formula, space group, functional, result
C22H36N4O8, P-1, r2SCAN+rVV10 shifted to the HSE06 gap, refractive index at 589 nm for light polarized at 22° to a 1.55; principal refractive index at 589 nm (47° from b) 1.71; principal refractive index at 589 nm (axis inclined 29° to c) 1.76
C4H7NO5, P212121, r2SCAN+rVV10 shifted to the HSE06 gap, refractive index at 589 nm for light polarized along a 1.61; index of refraction along b at a wavelength of 589 nm 1.61; c-axis refractive index at 589 nm 1.65
RbZnNpS3, Cmcm, r2SCAN+rVV10 shifted to the HSE06 gap, refractive index at 589 nm for light polarized along a 2.53; index of refraction along b at a wavelength of 589 nm 2.18; c-axis refractive index at 589 nm 2.49
La4Co3CrO12, P-1, r2SCAN+U shifted to the HSE06 gap, principal refractive index at 589 nm (axis inclined 22° to c) 2.46; refractive index at 589 nm for light polarized at 22° to a 2.47; refractive index n for 589 nm light polarised nearly perpendicular to (010) 2.50
LaCeMn2Sb2O2, P4mm, r2SCAN shifted to the HSE06 gap, ordinary refractive index at 589 nm 3.65; c-axis refractive index at 589 nm 3.08
LiSrN, Pnma, r2SCAN shifted to the HSE06 gap, refractive index at 589 nm for light polarized along a 2.62; index of refraction along b at a wavelength of 589 nm 2.75; c-axis refractive index at 589 nm 2.64
Cs4Pm3TmS8, R-3m, r2SCAN+rVV10 shifted to the HSE06 gap, ordinary refractive index at 589 nm 2.32; c-axis refractive index at 589 nm 2.23
Sr2YAg5S6, C2/m, r2SCAN shifted to the HSE06 gap, index of refraction along b at a wavelength of 589 nm 2.60; principal refractive index at 589 nm (axis inclined 36° to c) 2.74; refractive index at 589 nm for light polarized at 29° to a 2.76
Ca2GeAs2, Cmc2_1, r2SCAN shifted to the HSE06 gap, refractive index at 589 nm for light polarized along a 3.77; index of refraction along b at a wavelength of 589 nm 3.63; c-axis refractive index at 589 nm 4.02
CsK2LiBr4, Cmcm, r2SCAN+rVV10 shifted to the HSE06 gap, refractive index at 589 nm for light polarized along a 1.66; index of refraction along b at a wavelength of 589 nm 1.66; c-axis refractive index at 589 nm 1.65
Pb3Bi2Po2S4, R-3m, r2SCAN+rVV10 shifted to the HSE06 gap, ordinary refractive index at 589 nm 6.00; c-axis refractive index at 589 nm 5.02
LiSr2BiO, P4/mmm, r2SCAN shifted to the HSE06 gap, ordinary refractive index at 589 nm 3.30; c-axis refractive index at 589 nm 3.00
Ba8Bi4OF2, I4/mmm, r2SCAN+rVV10 shifted to the HSE06 gap, ordinary refractive index at 589 nm 3.32; c-axis refractive index at 589 nm 3.36
NaCuO, I4/mmm, r2SCAN shifted to the HSE06 gap, ordinary refractive index at 589 nm 2.19; c-axis refractive index at 589 nm 2.02
ordered Sr2Ge0.5Si0.5, R-3m, r2SCAN shifted to the HSE06 gap, ordinary refractive index at 589 nm 3.88; c-axis refractive index at 589 nm 3.89
K2CuAuBr6, I4/mmm, r2SCAN+rVV10 shifted to the HSE06 gap, ordinary refractive index at 589 nm 0.88; c-axis refractive index at 589 nm 2.73
Cd6FeO8, I4/mmm, r2SCAN+U shifted to the HSE06 gap, ordinary refractive index at 589 nm 2.58; c-axis refractive index at 589 nm 2.18
Pa2TeCl8, C2/m, r2SCAN+rVV10 shifted to the HSE06 gap, index of refraction along b at a wavelength of 589 nm 2.09; refractive index at 589 nm for light polarized at 28° to a 2.18; principal refractive index at 589 nm (axis inclined 19° to c) 4.55
Na2LaAcTe4, P2/m, r2SCAN+rVV10 shifted to the HSE06 gap, refractive index along a* (λ = 589 nm) 2.72; index of refraction along b at a wavelength of 589 nm 2.90; c-axis refractive index at 589 nm 2.90
BaTaO2N, P4mm, r2SCAN shifted to the HSE06 gap, ordinary refractive index at 589 nm 2.25; c-axis refractive index at 589 nm 2.53
C12H23BrO3, P-1, r2SCAN+rVV10 shifted to the HSE06 gap, refractive index n for 589 nm light polarised nearly perpendicular to (010) 1.58; principal refractive index at 589 nm (axis inclined 34° to c) 1.59; refractive index at 589 nm for light polarized at 28° to a 1.66
TlPb8O4Br9, P4/n, r2SCAN+rVV10 shifted to the HSE06 gap, ordinary refractive index at 589 nm 2.37; c-axis refractive index at 589 nm 2.33
LiYb(CO3)2, C2/c, r2SCAN shifted to the HSE06 gap, principal refractive index at 589 nm (axis inclined 3° to c) 1.64; index of refraction along b at a wavelength of 589 nm 1.81; refractive index at 589 nm nearly parallel to a* 1.89
NaAlSe2, C2/c, r2SCAN shifted to the HSE06 gap, refractive index at 589 nm approximately along c* 2.24; index of refraction along b at a wavelength of 589 nm 2.26; refractive index at 589 nm for light polarized at 3° to a 2.27
Na2Ag2ThSe4, C2/m, r2SCAN+rVV10 shifted to the HSE06 gap, refractive index at 589 nm approximately along c* 2.71; refractive index at 589 nm for light polarized at 10° to a 2.87; index of refraction along b at a wavelength of 589 nm 2.87
Tl3Tm3US8, R-3m, r2SCAN+rVV10 shifted to the HSE06 gap, ordinary refractive index at 589 nm 2.73; c-axis refractive index at 589 nm 2.51
inverse weberite MnGaF5·2H2O, -, r2SCAN+U shifted to the HSE06 gap, refractive index at 589 nm for light polarized along a 1.47; index of refraction along b at a wavelength of 589 nm 1.44; c-axis refractive index at 589 nm 1.45
CsLiUCl6, P312, r2SCAN+U shifted to the HSE06 gap, ordinary refractive index at 589 nm 1.65; c-axis refractive index at 589 nm 1.64
GdPoI, Pmmn, r2SCAN+rVV10 shifted to the HSE06 gap, refractive index at 589 nm for light polarized along a 3.16; index of refraction along b at a wavelength of 589 nm 3.57; c-axis refractive index at 589 nm 2.78
KNF6, R-3m, r2SCAN shifted to the HSE06 gap, ordinary refractive index at 589 nm 1.56; c-axis refractive index at 589 nm 1.57
MgZnPo2, I-42d, r2SCAN shifted to the HSE06 gap + SOC, ordinary refractive index at 589 nm 3.44; c-axis refractive index at 589 nm 3.45
C4H8O8V, Aea2, r2SCAN+U+rVV10 shifted to the HSE06 gap, refractive index at 589 nm for light polarized along a 1.53; index of refraction along b at a wavelength of 589 nm 1.60; c-axis refractive index at 589 nm 1.76